alumina (Fdd2) / PBE / arithmetic mean of the Voigt and Reuss shear moduli: 114.8 GPa / VRH-averaged elastic modulus E: 287.0 GPa / Voigt-Reuss-Hill Poisson ratio ν_VRH: 0.251 / polycrystalline longitudinal sound velocity: 9.362 km s⁻¹ / v_t (polycrystal): 5.401 km s⁻¹; vs expt.: Al2O3 (R-3c): transverse speed of sound 6360 m/s (ceramic, sample density 3.80 g/cm3); Al2O3 (corundum, R-3c): longitudinal speed of sound 10.52 km/s (ceramic); Al2O3 (phase not stated): shear modulus 162 GPa (ceramic, high purity), Poisson's ratio 0.25 (reinforcement particles); Al2O3 (sapphire, R-3c): Young's modulus 386 GPa
InGa2N3 (Cm), (001) in-plane biaxial strain of -3%, no out-of-plane cell relaxation / PBEsol / strain energy per atom: 30.88 meV atom⁻¹ / average in-plane stress (σ_xx + σ_yy)/2 (tensile > 0): -13.16 GPa
AlInN2 (P3m1) / PBEsol / Debye characteristic temperature from elastic data: 528.8 K
ScBN2 (P4/mmm) / PBE / mean Fermi speed: 4.546 10⁵ m/s / arithmetic mean of the Voigt and Reuss shear moduli: 124.1 GPa / VRH-averaged elastic modulus E: 308.6 GPa / elastic constant C11: 434.3 GPa / elastic constant C12: 39.59 GPa / elastic constant C13: 132.0 GPa
AlBN2 (Cm), biaxial ε_∥ = +1%, (001) plane / r2SCAN+rVV10 (remark: doubtful) / directional harmonic mean hole mass ⟨1/m_h*⟩⁻¹: 0.963 m0
cubic cesium manganese fluoride (Pm-3m), in the CsCdF3 lattice / PBEsol / magnetic moment per atom: 1.00 μ_B/atom
InAlZnO4 (R3m) / PBE / computed direct band gap: 1.747 eV
Ti4C3N (Pm-3m) / PBEsol / ΔH_f: -1.22 eV/atom
thallium chloride (Fm-3m), ε_[001] = +2.25%, uniaxial / PBE (remark: without LO-TO splitting) / highest phonon wavenumber at q = 0 (without LO–TO splitting): 64 cm^-1; vs expt.: unstrained TlCl (CsCl type, Pm-3m): zone-centre TO phonon 63.02 cm⁻¹
HfSnSi2O8 (Pmmm) / PBEsol / volume: 10.0 Å³ per atom
GeSi3 (R-3m) / PBE / volume: 21.2 Å³ per atom
La2Ag2ZnSn (Pc), in the La2Pd2ZnSn lattice / PBEsol / DOS within ~0.4 eV of E_F: 0.715 states/eV per atom
Ga2AlP3 (P3m1) / r2SCAN+rVV10 (remark: doubtful: it includes the strain energy of another functional's geometry) / ΔH_f: -0.58 eV/atom
scandium chromite (P4mm), at 3 GPa / PBEsol / volume: 10.8 Å³ per atom
Pd3Ni5Si8 (Pm), biaxial ε_∥ = +1.5%, (010) plane / PBE / DOS within ~0.4 eV of E_F: 0.313 states/eV per atom / strain energy per atom: 1.788 meV atom⁻¹ / average in-plane stress (σ_xx + σ_yy)/2 (tensile > 0): 1.004 GPa
BiSbSe3, isolated sheet / PBE / lattice constant a: 4.125 Å / average nearest-neighbor distance ⟨d_NN⟩: 2.883 Å / vertical distance between the top and bottom atoms: 6.973 Å